First-principles data

Q: What does BEEF-vdW, with its ensemble's spread give for CaAl4O7 (C2/c)?
A: The E_form is -3.10 eV atom⁻¹.
Experiment gives it a formation enthalpy of -3992.8 kJ/mol (298 K).

Task: estimate the HSE06 result for LiI (Fm-3m).
Answer: isotropic modulus of rigidity 12.9 GPa, polycrystalline elastic modulus E 31.8 GPa, isotropic Poisson ratio ν 0.234, single-crystal elastic constant C11 33.4 GPa, single-crystal elastic constant C12 13.1 GPa and single-crystal elastic constant C13 13.1 GPa
Experimentally, LiI (Fm-3m) has a shear modulus of 10.89 GPa (NaCl structure, polycrystal, 298 K, Voigt-Reuss-Hill average of single-crystal constants, from single-crystal elastic constants), a Young's modulus of 27.45 GPa (NaCl structure, polycrystal, 298 K, Voigt-Reuss-Hill average of single-crystal constants, from single-crystal elastic constants), a Poisson's ratio of 0.261 (rock salt, single crystal, 295 K, Hill average of single-crystal constants, ultrasonic pulse), a C11 of 28.5 GPa (rock salt, single crystal) and a C12 of 14 GPa (rock salt, single crystal).

Q: What does r2SCAN give for Ba2GdNbO6 (I4/m)?
A: The magnetic moment per atom is 0.70 μB/atom.

Task: estimate the revTPSS result for Bi2MnTe4 (R-3m) (remark: without LO-TO splitting).
Answer: highest optical phonon frequency at Γ 151 1/cm

Q: What does optB86b-vdW give for A15 Nb3Ge (Pm-3n)?
A: The longitudinal wave velocity v_l is 5.54 km s⁻¹, the S-wave velocity V_S is 2.68 km s⁻¹ and the Θ_D is 349 K.
In experiments on Nb3Ge (Pm-3n), the longitudinal speed of sound is 5.78 km/s (300 K), the transverse speed of sound is 2.9 km/s (300 K) and the Debye temperature is 302 K (calorimetric, crystalline, low-temperature limit).

Q: What does HSE06 with spin-orbit coupling give for KIn(TeO3)2 (Pnma) (at the r²SCAN equilibrium geometry)?
A: The calculated direct gap E_g^dir is 4.10 eV.

Task: estimate the r2SCAN result for UAs2 (P4/nmm) (remark: in its own antiferromagnetic order).
Answer: magnetic moment per atom 0.00 μB/atom

Task: estimate the HSE06+D3 result for SrCd2Sb2 (P-3m1).
Answer: calculated direct gap E_g^dir 0.80 eV